At the ωB97M-V/C-PCM//B3LYP-D4 with no outer waters level, the aqueous [TiF(OH)3(H2O)2]/[TiF(OH)2(H2O)3] couple, [TiF(OH)3(H2O)2] + H⁺ + e⁻ ⇌ [TiF(OH)2(H2O)3] (remark: the same calculation in ωB97M-V/SMD missed its lab check) shows a standard reduction potential vs SHE of -0.37 V.
At the HSE06 level, Au at the Zr position in monoclinic zirconium(IV) oxide in #14 (charge +2, spin 1/2, about C1 symmetry, nucleus: O with 1 Au at 2.01 Å and 2 Zr at 2.18 to 2.26 Å, 2.64 Å from the atom with the most spin) shows a net p spin on the atom (in its PAW sphere) of 0.034 electrons.
At the ωB97M-V//ωB97X-D3(BJ) level, the pre-reactive complex for the protonolysis reaction Zr(CH3O)3Cl + CH3OH → Zr(CH3O)4 + HCl in the gas phase (spin-zero state) (remark: not checked against measurements) shows an enthalpy at 298 K relative to the separated reactants of -56.4 kJ/mol.
According to transition-state theory on r2SCAN+rVV10, the reaction Ge-Ge + NH3 → Ge-NH2 + H-Ge of one molecule with one Ge-Ge bond in a-GeSe (at one 2.5 Å bond picked for a low transition state and for a low product, with the attacked Ge bonded to 3 Se and 1 Ge, and the leaving Ge to 4 Ge at angles of 82°, 107° and 112° to the bond) (remark: not checked against measurements; a learned potential made the glass; may be several orders of magnitude too high; no tunnelling or back reaction) has a log10 of the rate constant in s⁻¹ (once the molecule is beside the bond, 25 °C) of -3.0 and a log10 of the rate per bond in s⁻¹ (in equilibrium with the gas at 1 bar, 25 °C) of -10.9.
At the PBE0-D3(BJ) on r2SCAN+rVV10 geometries level, the reaction Si-C + H2S → Si-SH + H-C of one molecule with one Si-C bond in hybrid organosilica glass (SiCOH) with CH2 substituted for one in four bridging oxygens (simulation cell Si32C16O48H32) (attack on Si bonded to 2 O and 2 C, cleaving one 1.87 Å bond to C that carries 2 H and 2 Si, at 109°, 110° and 111° to that bond, site chosen for low TS energy) (remark: not checked against measurements; the glass is a bond-switching model) shows an energy of the molecule beside the bond before it reacts (relative to the free gas and the empty glass) of -0.62 eV.
According to ωB97M-V/SMD//B3LYP-D4, the aqueous oxidation of the Si-Si bond of SiH(OH)-SiH2 in the ring SiH(OH)(SiH2)5 (a cluster model of amorphous silicon) by peracetic acid (with 3 extra water molecules treated explicitly, 1 mol L⁻¹ etchant, oxidation via a multistep mechanism) (remark: this method missed its lab check) has a Gibbs energy barrier at 25 °C (largest rise from the reactants or any minimum reached first) of 77.4 kJ/mol, a log10 of the Eyring rate per bond in s⁻¹ (25 °C, 1 mol/L of etchant) of -0.8 and a log10 of the second-order Eyring rate constant per bond in L mol⁻¹ s⁻¹ (25 °C, dilute limit) of -0.8.
According to HSE06 on r2SCAN geometries, an O atom (bonded to 4 Zn; 2.61 Å from the defect) at an O vacancy with one H 2.6 Å away (charge +1; as H on metal; the missing O was bonded to 1 In and 3 Zn; the metals nearest to the vacant site are Zn at 2.4 Å, Zn at 2.6 Å, Zn at 2.7 Å, In at 2.9 Å and Zn at 3.1 Å) in amorphous oxide of In and Zn in the atomic ratio 1:5 (remark: such values missed their lab check; a learned potential made the glass; includes a lasting rearrangement of the glass) has a quadrupole coupling C_Q of ¹⁷O of -2.60 MHz.
According to r2SCAN on HSE06 geometries, Cu on Si's site in 3C-SiC in F-43m (3C polytype, charge -2, spin 1/2, about C1 symmetry, nucleus: Cu with 4 C at 2.01 to 2.04 Å, part of the defect and with the most spin) has a net spin on the atom (in its Voronoi cell) of 0.379 electrons.
According to r²SCAN, In migration by the interstitial mechanism in BN in F-43m (path: the lowest for long-range travel, charge +1) (remark: not checked against measurements) has a migration barrier of 6.38 eV, a migration volume (positive if pressure raises the barrier) of 0.7 Å³, a slope of the migration barrier with tensile biaxial strain in the (001) plane (minimum over orientations) of -61 meV/%, a slope of the migration barrier with tensile biaxial strain in the (001) plane (maximum over orientations) of 29 meV/%, a slope of the migration barrier with tensile strain under uniaxial stress along [110] (minimum over orientations) of -193 meV/% and a slope of the migration barrier with tensile strain under uniaxial stress along [110] (maximum over orientations) of 223 meV/%.
At the DD-r2SCAN level, Sb on Y's site in cubic Y2O3 in Ia-3 (on the Y site with 6 O neighbours at a mean 2.28 Å, net spin 0 μB at charge 0 and 1 μB at charge -1, in a metastable form at charge -1) (remark: one charge is never the lowest (negative U)) shows a transition level above valence band (0/-1) of 5.59 eV and a transition level below conduction band (0/-1) of 1.23 eV.
According to r2SCAN+rVV10, the etch step Cl2(g) → Cl (on 2 Au) + Cl (on 3 Au) (Cl2 breaking its Cl-Cl bond) on clean Au(111) surface (1.16 nm^2 surface supercell) has a zero-point correction to the reaction energy (from the separated reactants to the product) of 0.01 eV.
According to PBE0-D3(BJ)/SMD//B3LYP-D4, the aqueous oxidation of the Si-H bond of Si(SiH3)2(OH)-H (a cluster model of silicon) by H2O2 with HF (3 further explicit waters, etchant at 1 mol/L, its parts already together, multistep oxidation) (remark: this method missed its lab check) has a Gibbs energy barrier at 25 °C (largest rise from the reactants or any minimum reached first) of 92.3 kJ/mol and a log10 of the Eyring rate per bond in s⁻¹ (25 °C, 1 mol/L of preassociated etchant) of -3.4.
According to PBEsol on r2SCAN geometries, vacancy-assisted Ta migration in titanium disilicide in #63 (on the Ti site, paired with a V_Ti, axes a < c < b) (remark: the same calculation in r2SCAN missed its lab check; an upper bound) has an activation energy of diffusion at a fixed vacancy concentration of 5.53 eV.
At the r2SCAN+rVV10//rev-vdW-DF2 level, H2O(ads) → OH(ads) + H(ads) on acetylacetonate-covered Rh(211) (1.7 ligands/nm²) (1.78 nm² cell, acac: acetylacetonate) (remark: the same calculation in rev-vdW-DF2 missed its lab check on clean surfaces' barriers; the slab's lower magnetic state isn't used) shows an activation barrier from the adsorbed reactant of 0.96 eV and a reverse activation barrier from the separately adsorbed products of 1.30 eV.
According to r2SCAN+rVV10, a surface Co atom (bonded to H and 9 Co; level with the adsorbate-free surface's top heavy atom; one of 2 alike) beside the adsorbed product of the step B2H6 → H* + B2H5* (B2H6 dissociates at its B-H bond) on clean Co(0001) surface (surface concentration Γ = 1.19 nm⁻²) (remark: the product may have lower forms) has a bond length Co-H of 1.74 Å, a shortest bond length Co-Co of 2.41 Å and a longest bond length Co-Co of 2.48 Å.
At the rev-vdW-DF2 level, adsorbed MoOCl4 on tetragonal MoSi2(112) (Si termination, 5.6 I/nm² preadsorbed) (cell cross-section 1.24 nm^2) (remark: the surface itself rearranges; the layer rearranges into a higher form than its reference, and a lower one may exist; the search may have missed a lower arrangement of the layer) shows a shortest bond from adsorbate Cl to surface Si of 2.21 Å, a shortest bond from adsorbate O to surface Si of 1.67 Å, a longest Mo-Cl bond length within the adsorbate of 2.71 Å and a Mo-O bond length within the adsorbate of 1.87 Å.
According to r2SCAN+rVV10, the reaction N-Ta(NMe2)4* + H → N-Ta(NMe2)3(NMeCH2)* + H2 (hydrogen abstraction by a radical; following N-H* + Ta(NMe2)5 → N-Ta(NMe2)4* + HNMe2; the grafted Ta is bonded to one N of the surface) on θ-TaN(0001), with a full layer of NH in the places of the next N (0.89 nm² cell) has a H-H distance at the transition state (a bond that the reaction forms) of 1.17 Å, a C-H distance at the transition state (a bond that the reaction breaks) of 1.20 Å and a lower bound on the transition state's imaginary frequency of 597 cm-1.
At the binary-encounter-Bethe (BEB) theory on Hartree-Fock orbitals with an ωB97M-V threshold level, gaseous NiOF (name: fluorooxonickel) (remark: not checked against measurements; its ionization threshold is unsure) shows an electron-impact ionization rate coefficient (Maxwellian electrons, kT = 2 eV) of 2.8e-17 m³/s and an electron-impact ionization rate coefficient (Maxwellian electrons, kT = 3 eV) of 3.4e-16 m³/s.
According to r2SCAN+rVV10, the band of the skeletal bend at C bonded to Ni and O (mixed with the skeletal bend at Ni bonded to three C and three Ru; 2 modes per cell) at the reacting site after the step Ni(CO)4 → Ni(CO)3* + CO* on clean Ru(0001) surface (supercell cross-section 1.0 nm²) (remark: such values missed their lab check in r2SCAN+rVV10; the product may have lower forms) has a harmonic wavenumber of the band's lowest mode of 364 cm-1 and a harmonic wavenumber of the band's highest mode of 376 cm-1.
At the r2SCAN-D4/SMD//B3LYP-D4 level, the Si–H bond-breaking reaction of Si(OSiH3)2(SiH3)–H, a cluster model for native SiO_x on Si, with NH2O⁻(aq) (plus 3 explicit H2O, etchant conc. 1 M, proceeding associatively) (remark: this method missed its lab check) shows a Gibbs energy barrier at 25 °C (largest rise from the reactants or any minimum reached first) of 40.6 kJ/mol and a log10 of the Eyring rate per bond in s⁻¹ (25 °C, 1 mol/L of etchant) of 5.7.
At the r²SCAN level, polar orthorhombic (Pca21) ZrO2 with uncompensated vacancies on 3.12% of the O sites (clamped to the polar phase's (111) plane at +2% biaxial strain, in its own lowest orientation, Zr32O62 cell) (remark: not checked against measurements) shows an energy relative to the polar Pca21 film of 0.2 meV per formula unit.
At the r²SCAN level, an In atom (bonded to 5 O; to 4 O without the defect; 1.85 Å from the defect) at an O vacancy (charge +2; the missing O was bonded to 1 In and 2 Ga; nearest metals In at 1.8 Å, Ga at 2.2 Å, Ga at 2.5 Å, In at 3.2 Å and Ga at 3.5 Å) in amorphous oxide with a metal composition of In:Ga:Zn = 1:4:1 (remark: such values missed their lab check, which had only other elements; a learned potential made the glass; includes a lasting rearrangement of the glass; the sign means little, as η is near 1) shows a quadrupole coupling C_Q of ¹¹⁵In of 102 MHz and a field-gradient asymmetry η of 0.97.
According to r2SCAN+rVV10 with HSE06 band edges, N in an interstitial position in indium monophosphide (remark: a lower state may be missing) has a relaxation energy (electron capture at charge +1) of 0.33 eV, a lower bound on the Huang Rhys factor (electron capture at charge +1) of 11.3 and a classical barrier to nonradiative capture (electron capture at charge +1) of 0.26 eV.
At the PBEsol on r2SCAN+rVV10 geometries level, a (001)-oriented ferroelectric PbTiO3 film (P4mm) sandwiched between short-circuited ruthenium-terminated RuAl(001) electrodes (16 cation planes thick, ending in TiO2 below and PbO above, CsCl-type RuAl strained to fit the film, abrupt single-domain model, at the top electrode) (remark: the same calculation in r2SCAN+rVV10 missed its lab check; the electrode is strained by up to 8.0%; carriers spilled into the film in r2SCAN+rVV10, so barriers and fields reflect a pinned band edge, not the interface; includes any change in the interface's bonding) shows a change in the electron barrier on polarization switching (pointing away from the electrode minus toward it) of -0.12 eV.